Relaxed structures from a DFT study of BF3 adsorbed on a free monolayer of WS2

They can include metastable forms and reference structures, such as a clean host or a free molecule. Learned potentials proposed many of the starting structures, and made any amorphous part.

A slab (BF3S32W16), relaxed in r2SCAN+rVV10 with the first atom held:
52
Lattice="12.6823 0 0 -6.3411 10.9832 0 0 0 20" pbc="T T F"
S 1.585 0.915 5
S 4.758 0.915 4.998
S 7.926 0.915 5
S 11.095 0.914 4.998
S 0 3.662 4.998
S 3.171 3.663 4.998
S 6.342 3.661 5
S 9.512 3.661 5
S -1.585 6.406 5
S 1.586 6.407 5
S 4.756 6.407 5
S 7.927 6.406 5
S -3.169 9.151 4.998
S 0.001 9.152 5
S 3.171 9.152 5
S 6.34 9.151 4.998
W -0.005 1.833 6.559
W 3.175 1.833 6.559
W 6.341 1.83 6.562
W 9.512 1.83 6.561
W -1.585 4.576 6.562
W 1.586 4.575 6.562
W 4.756 4.576 6.561
W 7.927 4.576 6.562
W -3.17 7.322 6.561
W 0 7.322 6.562
W 3.171 7.322 6.562
W 6.342 7.322 6.562
W -4.755 10.062 6.559
W -1.585 10.068 6.562
W 1.586 10.068 6.562
W 4.757 10.068 6.562
S 1.586 0.915 8.108
S 4.756 0.915 8.125
S 7.927 0.915 8.124
S 11.096 0.915 8.124
S 0 3.661 8.125
S 3.172 3.662 8.124
S 6.341 3.661 8.124
S 9.512 3.66 8.124
S -1.585 6.406 8.124
S 1.586 6.406 8.125
S 4.757 6.406 8.124
S 7.927 6.406 8.124
S -3.17 9.151 8.124
S 0 9.152 8.124
S 3.171 9.153 8.125
S 6.342 9.152 8.125
F 2.584 0.073 11.088
F 0.343 0.475 11.081
B 1.58 0.921 11.052
F 1.811 2.215 11.082

A slab (BF3S32W16), relaxed in r2SCAN+rVV10 with the first atom held:
52
Lattice="12.6823 0 0 -6.3411 10.9832 0 0 0 20" pbc="T T F"
S 1.585 0.915 5
S 4.758 0.915 4.998
S 7.926 0.915 5.001
S 11.095 0.915 4.998
S -0.001 3.663 4.998
S 3.171 3.662 4.998
S 6.341 3.661 5.001
S 9.511 3.661 5.001
S -1.586 6.406 5.001
S 1.585 6.407 5.001
S 4.756 6.406 5.001
S 7.926 6.406 5.001
S -3.17 9.151 4.998
S 0 9.152 5
S 3.17 9.152 5
S 6.34 9.151 4.998
W -0.005 1.833 6.56
W 3.175 1.833 6.56
W 6.341 1.83 6.563
W 9.512 1.83 6.563
W -1.585 4.576 6.563
W 1.585 4.575 6.562
W 4.756 4.576 6.563
W 7.926 4.576 6.564
W -3.17 7.322 6.563
W 0 7.322 6.563
W 3.171 7.322 6.563
W 6.341 7.322 6.563
W -4.756 10.062 6.559
W -1.586 10.068 6.562
W 1.585 10.068 6.563
W 4.756 10.068 6.562
S 1.585 0.915 8.108
S 4.756 0.915 8.125
S 7.926 0.915 8.126
S 11.097 0.915 8.125
S 0 3.661 8.125
S 3.17 3.661 8.125
S 6.341 3.66 8.126
S 9.512 3.661 8.126
S -1.585 6.407 8.126
S 1.585 6.406 8.125
S 4.756 6.407 8.126
S 7.926 6.407 8.126
S -3.171 9.152 8.125
S -0.001 9.153 8.125
S 3.171 9.153 8.125
S 6.341 9.152 8.125
B 1.585 0.899 11.038
F 2.73 1.544 11.075
F 0.453 1.568 11.074
F -4.77 10.567 11.064

A slab (BF3S32W16), relaxed in r2SCAN+rVV10 with the first atom held:
52
Lattice="12.6823 0 0 -6.3411 10.9832 0 0 0 20" pbc="T T F"
S 1.585 0.915 5
S 4.755 0.914 5
S 7.926 0.916 4.997
S 11.098 0.916 4.998
S -0.001 3.66 5
S 3.171 3.66 5
S 6.341 3.661 5
S 9.511 3.66 5
S -1.586 6.406 5
S 1.584 6.404 4.997
S 4.757 6.405 4.998
S 7.927 6.406 5
S -3.17 9.152 5
S -0.002 9.152 4.998
S 3.17 9.152 5
S 6.343 9.152 4.997
W 0 1.829 6.563
W 3.17 1.83 6.562
W 6.341 1.83 6.561
W 9.511 1.829 6.561
W -1.585 4.575 6.562
W 1.585 4.575 6.562
W 4.756 4.576 6.563
W 7.926 4.575 6.562
W -3.171 7.322 6.562
W 0.001 7.321 6.561
W 3.17 7.316 6.559
W 6.341 7.322 6.561
W -4.756 10.067 6.561
W -1.585 10.067 6.562
W 1.581 10.07 6.559
W 4.761 10.069 6.559
S 1.585 0.914 8.125
S 4.756 0.915 8.125
S 7.925 0.916 8.124
S 11.096 0.914 8.125
S 0 3.66 8.125
S 3.17 3.66 8.125
S 6.341 3.66 8.125
S 9.511 3.66 8.124
S -1.585 6.406 8.124
S 1.584 6.405 8.124
S 4.755 6.407 8.125
S 7.926 6.406 8.124
S -3.171 9.152 8.125
S 0.001 9.152 8.125
S 3.17 9.152 8.108
S 6.343 9.152 8.124
B 3.168 9.151 11.04
F 2.612 7.96 11.073
F 4.478 9.264 11.073
F 2.414 10.228 11.073
